With transition-state theory on RPBE//r²SCAN+rVV10, we obtain for the reaction N-H* + GaMe3 → N-GaMe2* + CH4 (first ligand exchange) on (101) surface of α-cristobalite SiO2 at a coverage of 4.9 NH2 nm⁻² (1.63 nm² cell) (remark: r2SCAN+rVV10 missed its lab check on barriers; the surface is metastable, as it has a lower form) a log10 of the reaction rate per free site (s⁻¹) from the gas phase at 1 Torr and 100 °C of -15.3, a log10 of the reaction rate per free site (s⁻¹) from the gas phase at 1 Torr and 200 °C of -12.1, a log10 of the reaction rate per free site (s⁻¹) from the gas phase at 1 Torr and 300 °C of -9.9, a log10 of the reaction rate per free site (s⁻¹) from the gas phase at 1 Torr and 400 °C of -8.4, a log10 surface reaction rate constant (s⁻¹, from the adsorbed state, 100 °C) of -4.9 and a log10 surface reaction rate constant (s⁻¹, from the adsorbed state, 200 °C) of -1.2.

Calculations on the transfer of hfac from adsorbed Rh(hfac)(CO) to the Rh(100) surface to leave adsorbed Rh(CO) (hfac: hexafluoroacetylacetonate) with rev-vdW-DF2 yield a Rh-O bond length in the transition state (breaking bond) of 3.46 Å, an imaginary frequency of the transition state (magnitude, rigid slab) of 61 cm^-1, a net Bader charge on the adsorbate in the activated complex of -1.13 e and a zero-point energy contribution to the forward activation barrier of -0.01 eV.

With DD-r²SCAN + one-dimensional multiphonon theory with HSE06 coupling, we obtain for a vacancy–Sc defect pair (VO–ScHf) in ordered Hf0.5Zr0.5O2 (Pc) (on the O site with 2 Hf + 1 Zr neighbours at a mean 2.11 Å, net spin 1 μB at charge +2 and 0 μB at charge +1) (remark: the host also self-traps holes; from an extrapolated curve; such values missed their lab check badly, and real capture can be far faster) a hole capture cross-section σp at 300 K via direct multiphonon emission, defect charge q = +1 before capture of 1.4e-16 cm².

Calculations on a Se–Au defect pair (SeSi–AuSi) in diamond cubic silicon (net spin 1 μB at charge 0 and 0 μB at charge -1) with HISS (remark: this method missed its lab check) yield an acceptor level (-1/0) above Ev of 1.18 eV and an acceptor level (-1/0) below Ec of 0.24 eV.

With rev-vdW-DF2, we obtain for atomic O adsorbed on Ru(10-15) precovered with 8.9 O per nm² (1.69 nm² cell) (remark: the layer rearranges into a lower form than its reference; the search may have missed a lower arrangement of the layer) a total net Bader charge summed over the adsorbate atoms of -0.82 e, a ΔΦ (after minus before adsorption) of 0.04 eV and a largest harmonic frequency of the adsorbed species of 478 cm^-1.

Calculations on a Si–Mg defect pair (SiB–MgB) in BN (boron nitride) (F-43m) (charge 0) with r2SCAN meta-GGA (remark: such values missed their lab check) yield a N 1s XPS binding energy shift from the pristine host (initial-state approximation, one atom 1.1 Å away from the defect center) of -1.06 eV, a ΔEB(N 1s) relative to the perfect crystal (initial state, mean of 2 atoms 2.1 Å from the defect centre) of 0.42 eV, a ΔEB(N 1s) relative to the perfect crystal (initial state, mean of 2 atoms 2.2 Å from the defect centre) of -1.58 eV, a N 1s XPS binding energy shift from the pristine host (initial-state approximation, one atom 2.9 Å away from the defect center) of 0.34 eV and a N 1s XPS binding energy shift from the pristine host (initial-state approximation, one atom 3.0 Å away from the defect center) of -1.80 eV.

With r²SCAN+rVV10//rev-vdW-DF2, we obtain for Ni(acac)2 adsorbed on Ni/Si-terminated NiSi(111) precovered with 7.8 Ni per nm² (1.54 nm² cell, acac: acetylacetonate) (remark: the same calculation in rev-vdW-DF2 missed its lab check on clean surfaces) a chemisorption or physisorption energy (negative if bound) of -3.37 eV and a change in adsorption energy relative to the clean surface (positive = weaker binding) of -0.51 eV.

Calculations on perovskite BaZrO3 with 1 Bi and 1 Li both substituting for Ba per 8 formula units (lowest arrangement found, stress-free, space group P4mm, pseudocubic axes a ≤ b ≤ c) with DFT (PBEsol) (remark: the same calculation in r2SCAN+rVV10 missed its lab check; the cell is polar, so this may be a frozen ferroelectric's response) yield a wavenumber of the soft transverse optical phonon polarised along a of 108 cm^-1, a soft-mode frequency ωs in the b direction of 108 cm^-1, a soft-mode wavenumber along c of 76 cm^-1, a fractional soft-mode contribution to ε_ion along a of 0.11, a soft-mode fraction of the ionic dielectric tensor component ε_ion,bb of 0.11 and a soft-mode fraction of the ionic dielectric constant along c of 0.13.

With DFT (PBEsol), we obtain for the band of the S-H stretch of SH bonded to three Mo (one mode per cell) at the reacting site after the step H2S → SH* + H* (H2S dissociates at a bond to H) on Mo(110) bearing 0.5 ML O at threefold hollow sites in a (2×1) arrangement (1.1 nm² cell) (remark: such values missed their lab check in r2SCAN+rVV10; the product may have lower forms) a harmonic vibrational wavenumber ν̃ of 2379 cm^-1.

With HISS, we obtain for an O vacancy near the interface of ZrO2/SiO2 on Si(001) (1.8 Å into the amorphous ZrO2 from interface 3, the second interface of SiO2 with ZrO2, at a site bonded to 3 Zr) (remark: one site in one model; the glass itself may hold the carrier; a lower structure may be missing; the same calculation in HSE06 missed its lab check) an energy of the +2/+1 charge transition level above the valence-band maximum of silicon of 1.14 eV.

Calculations on the complex of WH(O)F3 with SiF(CH3)3 formed when WOF4 and SiH(CH3)3 exchange ligands in the gas phase (singlet) with r²SCAN-D4//ωB97X-D3(BJ) (remark: not checked against measurements) yield an enthalpy minus the summed enthalpies of the isolated reactants, all at 298 K of -56.1 kJ/mol.

Calculations on the gas-phase protolysis Ti(N(CH3)2)4 + H2O2 → Ti(N(CH3)2)3(OOH) + HN(CH3)2 with PW6B95-D3(BJ)//ωB97X-D3(BJ) (remark: the same calculation in ωB97M-V missed its lab check on transition metals' reaction enthalpies) yield a reaction enthalpy ΔHr (298 K) of -70.4 kJ/mol.

Calculations on an Ag interstitial defect (Ag_i) in ordered In0.5Al0.5P (P-4m2) with DD-RSH-CAM yield a nearest-neighbour Ag–P distance, charge state +1 of 2.58 Å and a nearest-neighbour Ag–P distance, charge state -1 of 2.34 Å.

With r²SCAN on r²SCAN+rVV10 geometries, we obtain for one triplet O2 molecule in amorphous GeS2 network (at one cell's lowest site, centred 3.28 Å from the nearest atom of the undisturbed glass, closest contact O to S 3.15 Å) (remark: not checked against measurements; a learned potential made the glass; the search can miss sites where the gas takes an electron or reacts) an insertion energy (from the gas phase, negative when bound) of -0.06 eV.

Calculations on a tetragonal PbTiO3(001) thin film (space group P4mm) with platinum (001) top and bottom electrodes shorted together (17 cation planes thick, ending in PbO, fcc Pt strained to fit the film, abrupt single-domain model, with Ba in place of all the outermost cations at its top interface) with LDA on r²SCAN+rVV10 geometries (remark: not checked against measurements; carriers spilled into the film in r2SCAN+rVV10, so barriers and fields reflect a pinned band edge, not the interface) yield a difference in electron barrier height averaged over both contacts (upward minus downward polarisation) of -0.58 eV.

Calculations on a shorted capacitor of polar (Pca21) Hf0.5Zr0.5O2 (111) between Ir(111) electrodes (6 cation planes thick, ordered alloy, fcc Ir strained to fit the film, abrupt single-domain model, polarization counted from cubic fluorite, with 1/2 H added for each outermost cation at its top interface, polarized away from the top interface, planes counted from the interface that the polarization points away from) with r²SCAN+rVV10 (remark: not checked against measurements) yield a DOS at the Fermi level in cation layer 1 of 0.026 per eV per cation, a DOS at the Fermi level in cation layer 2 of 0.0015 per eV per cation, a DOS at the Fermi level in cation layer 3 of 9.4e-05 per eV per cation, a DOS at the Fermi level in cation layer 4 of 0.00014 per eV per cation, a DOS at the Fermi level in cation layer 5 of 0.0032 per eV per cation and a DOS at the Fermi level in cation layer 6 of 0.059 per eV per cation.